DFT results

DFT-HSE06 predicts that Sb3AsO6 (space group #2) has a calculated band gap of 4.06 eV.